## β-Mn-type Mo3Al2C, Mo-site Co, 1 in 12
r²SCAN results
density of states within about 0.4 eV of the Fermi level: 0.590 states/eV per atom